DFT results

rev-vdW-DF2 run on C2H5* → CH3CH* + H* on Al/Ir-terminated IrAl(110) (remark: not checked against measurements) finished: reaction energy at infinite separation of the adsorbed species = -0.12 eV
PW6B95-D3(BJ)//ωB97X-D3(BJ) run on gas-phase reaction Si(CH3)3(OCH3) + cyclo[OSiH2OSiH2OSiH2OSiH2] → Si(CH3)3(OSiH2OSiH2OSiH2OSiH2OCH3), second reactant: a molecular model of a siloxane ring of four Si; surface modeled: silica (remark: not checked against measurements) finished: ΔH_rxn at 298 K = -32.1 kJ/mol
r2SCAN+rVV10 run on WF6 on beta-Si3N4 (0001) having 6.0 OH/nm² plus 6.0 NH/nm², 0.67 intact molecules per nm² (remark: the surface is metastable, as it has a lower form; a bond of the surface opens) finished: Bader charge on the adsorbate (net, positive for electron loss) = -0.32 e, ΔE_vac on adsorption = 0.49 eV
rev-vdW-DF2 run on the reaction Ru(Me-amd)(CO)2* → Ru(Me-amd)(CO)* + CO* on Ru(10-15), Me-amd: N,N'-dimethylacetamidinate finished: transition-state Ru–C bond length for the bond being broken = 2.26 Å, abs(ν_imag) at the TS, rigid slab = 106 cm^-1, transition-state net Bader charge of the adsorbate = -0.83 e, ZPE(TS) − ZPE(reactant state) = 0.00 eV
rev-vdW-DF2 run on the reaction HI* + O* → OH* + I* on Al/Rh-terminated RhAl(110) finished: transition-state I–H bond length for the bond being broken = 1.65 Å, forming H-O bond distance at the TS = 3.36 Å, abs(ν_imag) at the TS, rigid slab = 101 cm^-1, transition-state net Bader charge of the adsorbate = -1.37 e, ZPE(TS) − ZPE(reactant state) = -0.01 eV
LC-ωPBE-D3(BJ)/SMD//B3LYP-D4 run on aqueous cleavage of the Si-C bond of Si(OH)3-C≡CH (a cluster model of a low-k film, as made or after a plasma) by HF2⁻, explicit solvation by 3 further H2O, 1 mol dm⁻³ etchant, associative mechanism as an alternative to the lowest route found (remark: this method missed its lab check) finished: Gibbs energy of activation at 25 °C taken as the largest increase from the reactants or any preceding minimum = 75.0 kJ/mol
r2SCAN+rVV10 + transition-state theory with a kT/h prefactor run on a Si dangling bond (backed by three C) near the interface of Al2O3 on 4H-SiC(0001), 0.8 Å into the 4H-SiC from interface 1, the Si face, (0001), of 4H-SiC against Al2O3, total charge 0, reaction: Si• + H2O → Si-OH + H (remark: one path at one site in one model; an end point may not be fully relaxed; more than one step, with one saddle converged; not checked against measurements) finished: log10 k_f (k_f in s⁻¹, ZPE-corrected) at 125 °C = 9.9, log10 k_f (k_f in s⁻¹, ZPE-corrected) at 400 °C = 11.4
ωB97M-V//ωB97X-D3(BJ) run on unimolecular decomposition InHF⁻ → H + InF⁻ in vacuum (remark: not checked against measurements) finished: 0 K dissociation energy = 2.52 eV
rev-vdW-DF2 with spin-orbit coupling run on 3R-stacked bilayer WS2 (AbA BcB), registry given bottom first, anions in caps, symmetric dual-gate FET doping, electronic T = 300 K, frozen ions, top-minus-bottom vacuum offset with both sides extrapolated to the slab center (halfway between the outermost atoms) (remark: the same calculation in r2SCAN+rVV10 missed its lab check) finished: step in electrostatic potential with 3×10¹³ excess electrons per cm² = -18.6 mV
RPBE ΔSCF on r2SCAN+rVV10 geometries run on bare Mo(110), C atom (in CH3; bonded to 3 H, and to 3 Mo of the surface) of reacted SiMe3(NMe2) (split into C4H12NSi (on Mo) and CH3 (on Mo)), coverage 0.89 per nm² (remark: its lab check passed, but had no case like this; other products may be lower) finished: C 1s binding energy (referenced to the Fermi level, calibrated to one measured line) = 284.30 eV
optB88-vdW//rev-vdW-DF2 run on cyclo[CH2CH2CH2CH2CH2CH2](ads) on Mo5Si3(110), Si-terminated (remark: the same calculation in rev-vdW-DF2 missed its lab check on binding energies) finished: G_ads (harmonic), 10 Pa, 200 °C = 0.49 eV, G_ads (harmonic), 10 Pa, 300 °C = 0.71 eV, G_ads (harmonic), 10 Pa, 400 °C = 0.93 eV
hybrid DFT (HSE06) run on zinc blende GaSb, N in an interstitial position (remark: a further charge may be stable; a lower state may be missing; this method missed its lab check) finished: most positive stable charge state = 0.00 e, lowest stable net charge = -1 e
DFT (r2SCAN) run on amorphous In-Ga-Zn oxide (In:Ga:Zn = 2:3:1), Ga atom (bonded to 4 O; 3.32 Å from the defect) at interstitial H (charge +1; as a hydroxyl; nearest metals In at 2.7 Å, In at 2.8 Å, In at 2.9 Å, In at 2.9 Å and In at 3.0 Å) (remark: such values missed their lab check; a learned potential made the glass) finished: ⁷¹Ga NMR quadrupolar coupling parameter C_Q = 11.7 MHz, electric-field-gradient (EFG) asymmetry η = 0.30
scalar-relativistic Hartree-Fock run on an isolated pair of neutral Kr and Rb atoms, lowest electronic state found, relative to the separate atoms (remark: not checked against measurements) finished: pair interaction energy at an interatomic distance of 0.3 Å = 8508.6 eV, pair interaction energy at an interatomic distance of 0.35 Å = 5768.6 eV, pair interaction energy at an interatomic distance of 0.4 Å = 3994.0 eV, pair interaction energy at an interatomic distance of 0.45 Å = 2877.9 eV, pair interaction energy at an interatomic distance of 0.5 Å = 2154.2 eV, pair interaction energy at an interatomic distance of 0.6 Å = 1171.1 eV
harmonic transition-state theory on r2SCAN+rVV10//rev-vdW-DF2 run on cyclo[CH(SiI)CHCHCHCH](ads) → C5H5(ads) + SiI(ads) over Co/Si-terminated CoSi (100) (remark: the same calculation in rev-vdW-DF2 missed its lab check on barriers; the slab's lower magnetic state isn't used) finished: log₁₀ of the forward rate constant k_f (s⁻¹) at 200 °C = 3.4, log₁₀ of the forward rate constant k_f (s⁻¹) at 300 °C = 5.3, log₁₀ of the forward rate constant k_f (s⁻¹) at 400 °C = 6.7, log10(k_rev/s⁻¹) at 300 °C, per site at unit coverages = 6.3
transition-state theory on optB88-vdW//r2SCAN+rVV10 run on amorphous SiO2 with 4.1 OH per 100 Å² of surface, pinacolborane adsorbed, 1.45 nm² surface unit cell, gas-phase pressure of 10 Pa (remark: not checked against measurements; one patch of a glass that a learned potential made; the slab has a lower form) finished: log10 of the equilibrium fractional coverage by the intact molecule at 250 °C, ignoring reactions = -2.3
PBEsol + dilute-defect thermodynamics with r2SCAN vibrations run on Al2Ca (#227), Ca interstitial, in an interstitial hole (non-split), lowest formation energy among the sites found (remark: not checked against measurements) finished: log₁₀ of the thermal-equilibrium defect concentration per lattice site at 400 °C at exact stoichiometry = -29.5, log10 of the equilibrium defect site fraction (per lattice site) at 400 °C, 0.2 at.% Al excess = -33.8, log10 of the equilibrium defect site fraction (per lattice site) at 400 °C, 0.2 at.% Ca excess = -24.8
DFT (r2SCAN) run on substitutional N on the O site in amorphous In-Zn-O (In:Zn = 2:1), E_F = E_CBM, μ referenced to ½N2 and ½O2 (remark: a learned potential made the glass; not checked against measurements, and a related check on crystals missed) finished: σ(E_f) over sites, q = +1 = 0.41 eV, σ(E_f) over sites, q = -1 = 0.36 eV
DFT-PBEsol run on Y-doped polar orthorhombic HfO2 (Pca2₁) with Y on 12.5% of cation sites and charge-compensating vacancies on 3.12% of O sites, (111)-oriented film, ε = 0% (biaxial), one Hf28Y4O62 special quasirandom structure, monodomain, x1 along the long cell axis, x3 along P referenced to fluorite (remark: not checked against measurements) finished: stiffness matrix element C11 = 327 GPa, stiffness matrix element C22 = 372 GPa, stiffness matrix element C33 = 375 GPa, stiffness matrix element C23 = 129 GPa, stiffness matrix element C13 = 111 GPa, stiffness matrix element C12 = 141 GPa
optB88-vdW//rev-vdW-DF2 run on H2 adsorbed on Rh(111) precovered with 7.9 O per nm², 1.01 nm² cell (remark: the same calculation in rev-vdW-DF2 missed its lab check on clean surfaces; it may split as it lands; it binds differently on the clean surface) finished: coverage-induced change in adsorption energy from the clean surface (positive if weaker) = 0.29 eV
DFT-PBEsol run on Lu-substituted wurtzite Al0.83Sc0.17N (2.08% cation-site substitution), zero pressure, one Al39Sc8LuN48 SQS (remark: not checked against measurements) finished: unit-cell parameter a = 3.197 Å, c-axis lattice constant = 5.016 Å
DFT (r2SCAN) run on amorphous ternary oxide containing indium and zinc in a mole ratio of 1 to 1, In atom (bonded to 5 O; 2.36 Å from the defect) at an O vacancy (charge 0; the missing O was bonded to 4 In; nearest metals In at 1.9 Å, In at 2.1 Å, In at 2.2 Å, In at 2.4 Å and Zn at 3.5 Å) (remark: not checked against measurements; a learned potential made the glass; it may ionize in a larger cell; with the core hole its sign may differ) finished: initial-state ΔBE(In 1s) vs. the In mean in the defect-free film = 0.07 eV, change in the atom's initial-state In 1s binding energy on introducing the defect = 0.27 eV
transition-state theory on ωB97M(2)//PBE0-D3(BJ) run on gas-phase reaction Pt(iPr-amd)2 + H2O → Pt(OH)(iPr-amd) + HiPr-amd, iPr-amd: N,N'-diisopropylacetamidinato (remark: not checked against measurements; the saddle lies below the separated products; the barrier from the reactants' complex may be much higher) finished: lg(k′/s⁻¹) at 200 °C and 100 Pa coreactant partial pressure, pseudo-first-order = -5.9, lg(k′/s⁻¹) at 300 °C and 100 Pa coreactant partial pressure, pseudo-first-order = -4.5, lg(k′/s⁻¹) at 400 °C and 100 Pa coreactant partial pressure, pseudo-first-order = -3.6
PW6B95-D3(BJ)//ωB97X-D3(BJ) run on reactant complex of the gas-phase ligand exchange Cu(iPr-amd) + SiH2Cl2 → CuCl + SiH2ClN(C(CH3)(NCH(CH3)2))(CH(CH3)2), singlet; iPr-amd: N,N'-diisopropylacetamidinate (remark: not checked against measurements) finished: enthalpy change from the free reactants at 298 K = -87.8 kJ/mol